amorphous In-Ga oxide (In:Ga = 2:1), O atom (bonded to 2 In and 1 Ga; to 3 In and 1 Ga without the defect; 2.74 Å from the defect) at interstitial H (charge -1; as H on metal; nearest metals In at 1.8 Å, In at 1.9 Å, In at 2.9 Å, In at 3.0 Å and Ga at 3.7 Å) by HSE06 on r²SCAN geometries (remark: such values missed their lab check; a learned potential made the glass; usually not the lowest form at this charge) => nuclear quadrupole coupling constant C_Q of ¹⁷O 5.83 MHz